Simulation summary

- wolframite-type zinc molybdenum oxide, (010) surface: HSE06, with the vacuum from r2SCAN+rVV10 HSE06 ionization potential 8.01 eV, hybrid-functional (HSE06) electron affinity at the most stable facet 4.46 eV
- delafossite CuGaO2 (R-3m), (01-12) surface: HSE06, with the vacuum from r2SCAN+rVV10 HSE06 ionization potential 5.79 eV, hybrid-functional (HSE06) electron affinity at the most stable facet 3.29 eV
- tetragonal copper cadmium iodide (Cu2CdI4) (I-42m), (101) surface: HSE06, with the vacuum from r2SCAN+rVV10 HSE06 ionization potential 6.06 eV, hybrid-functional (HSE06) electron affinity at the most stable facet 3.37 eV
- orthorhombic PbVO3Br (Pca2_1), (010) surface: HSE06, with the vacuum from r2SCAN+rVV10 HSE06 ionization potential 7.48 eV, hybrid-functional (HSE06) electron affinity at the most stable facet 5.23 eV
- wurtzite ZnTe (P63mc), (10-10) surface: HSE06, with the vacuum from r2SCAN+rVV10 HSE06 ionization potential 5.58 eV, hybrid-functional (HSE06) electron affinity at the most stable facet 3.13 eV; vs lab value: ZnTe (F-43m): ionisation energy 5.79 eV, electron affinity 3.5 eV (300 K)
- defect chalcopyrite mercury gallium sulfide, (110) surface: HSE06, with the vacuum from r2SCAN+rVV10 HSE06 ionization potential 7.96 eV, E_vac − EC (HSE06) 5.26 eV
- monoclinic Al2TeSe2 (Cc), (100) surface: HSE06, with the vacuum from r2SCAN+rVV10 HSE06 ionization potential 5.47 eV, hybrid-functional (HSE06) electron affinity at the most stable facet 3.66 eV
- monoclinic SnGeS4 (C2/m), (001) surface: HSE06, with the vacuum from r2SCAN+rVV10 HSE06 ionization potential 7.05 eV, hybrid-functional (HSE06) electron affinity at the most stable facet 5.13 eV
- tetragonal thorium nitride iodide (P4/nmm), (001) surface: HSE06, with the vacuum from r2SCAN+rVV10 HSE06 ionization potential 6.52 eV, E_vac − EC (HSE06) 2.80 eV
- orthorhombic Zn3SbI3 (Amm2), (100) surface: HSE06, with the vacuum from r2SCAN+rVV10 HSE06 ionization potential 5.31 eV, E_vac − EC (HSE06) 3.46 eV
- tetragonal W2Se2IBr (P-4m2), (001) surface: HSE06, with the vacuum from r2SCAN+rVV10 HSE06 ionization potential 4.95 eV, hybrid-functional (HSE06) electron affinity at the most stable facet 3.09 eV
- half-Heusler ZrIrAs, (110) surface: HSE06, with the vacuum from r2SCAN+rVV10 HSE06 ionization potential 4.20 eV, E_vac − EC (HSE06) 3.06 eV
- trigonal lithium bismuth cadmium chloride (LiBiCdCl6) (P312), (0001) surface, against: GaAs: HSE06, with the vacuum from r2SCAN+rVV10 HSE06 ionization potential 8.51 eV, E_vac − EC (HSE06) 4.63 eV
- tetragonal rubidium mercury fluoride (Rb2HgF4) (I4/mmm), (001) surface: HSE06, with the vacuum from r2SCAN+rVV10 HSE06 ionization potential 6.56 eV, E_vac − EC (HSE06) 2.96 eV
- I-Cu2WS4 (I-42m), (001) surface: HSE06, with the vacuum from r2SCAN+rVV10 HSE06 ionization potential 6.26 eV, hybrid-functional (HSE06) electron affinity at the most stable facet 4.00 eV
- tetragonal Al2SbAs (I-42d), (110) surface: HSE06, with the vacuum from r2SCAN+rVV10 HSE06 ionization potential 5.45 eV, E_vac − EC (HSE06) 3.62 eV
- hexagonal TlAs4O6Br (P6/mmm), (0001) surface: HSE06, with the vacuum from r2SCAN+rVV10 HSE06 ionization potential 6.87 eV, hybrid-functional (HSE06) electron affinity at the most stable facet 2.55 eV
- tetragonal ThTeF2 (P4/nmm), (101) surface: HSE06, with the vacuum from r2SCAN+rVV10 HSE06 ionization potential 6.42 eV, E_vac − EC (HSE06) 3.82 eV
- rhombohedral yttrium bismuth chloride (YBiCl6) (R3), (0001) surface, against: GaAs: HSE06, with the vacuum from r2SCAN+rVV10 HSE06 ionization potential 8.45 eV, E_vac − EC (HSE06) 3.31 eV
- hexagonal silver rhodium oxide (AgRhO2) (P6_3/mmc), (10-10) surface, against: TiO2: HSE06, with the vacuum from r2SCAN+rVV10 HSE06 ionization potential 5.93 eV, E_vac − EC (HSE06) 3.78 eV
- hexagonal KPb2(CO3)2F (P6_3/mmc), (0001) surface: HSE06, with the vacuum from r2SCAN+rVV10 HSE06 ionization potential 6.25 eV, hybrid-functional (HSE06) electron affinity at the most stable facet 1.80 eV
- tetragonal rutile tin(IV) oxide, (110) surface: HSE06, with the vacuum from r2SCAN+rVV10 HSE06 ionization potential 9.20 eV, E_vac − EC (HSE06) 6.28 eV; vs lab value: SnO2 (P42/mnm): ionisation energy 7.9 eV, electron affinity 5 eV
- chalcopyrite zinc tin diarsenide, (110) surface: HSE06, with the vacuum from r2SCAN+rVV10 HSE06 ionization potential 5.19 eV, hybrid-functional (HSE06) electron affinity at the most stable facet 4.28 eV
- trigonal BeGaAsI (P-3m1), (0001) surface: HSE06, with the vacuum from r2SCAN+rVV10 HSE06 ionization potential 3.33 eV, hybrid-functional (HSE06) electron affinity at the most stable facet 2.13 eV
- trigonal sodium calcium bismuth chloride (NaCaBiCl6) (P312), (2-1-12) surface, against: GaAs: HSE06, with the vacuum from r2SCAN+rVV10 HSE06 ionization potential 7.87 eV, E_vac − EC (HSE06) 3.14 eV
- tetragonal rubidium sodium oxide (RbNaO) (P4/nmm), (100) surface: HSE06, with the vacuum from r2SCAN+rVV10 HSE06 ionization potential 3.26 eV, E_vac − EC (HSE06) -0.56 eV
- rhombohedral K-Ag-Bi compound K3Ag3Bi2 (R-3m), (0001) surface: HSE06, with the vacuum from r2SCAN+rVV10 HSE06 ionization potential 3.27 eV, E_vac − EC (HSE06) 1.79 eV
- tetragonal CuBeSeI (P-4m2), (001) surface: HSE06, with the vacuum from r2SCAN+rVV10 HSE06 ionization potential 5.49 eV, hybrid-functional (HSE06) electron affinity at the most stable facet 2.97 eV
- trigonal Sc4O5S (P-3m1), (0001) surface: HSE06, with the vacuum from r2SCAN HSE06 ionization potential 5.91 eV, E_vac − EC (HSE06) 2.71 eV
- trigonal HgInIO6 (P321), (10-10) surface: HSE06, with the vacuum from r2SCAN+rVV10 HSE06 ionization potential 8.93 eV, hybrid-functional (HSE06) electron affinity at the most stable facet 7.08 eV
- calcite-type gallium orthoborate, (10-14) surface, against: GaAs: HSE06, with the vacuum from r2SCAN+rVV10 HSE06 ionization potential 9.34 eV, E_vac − EC (HSE06) 2.99 eV
- trigonal Si3As2I3 (P-3), (0001) surface: HSE06, with the vacuum from r2SCAN+rVV10 HSE06 ionization potential 5.78 eV, hybrid-functional (HSE06) electron affinity at the most stable facet 3.49 eV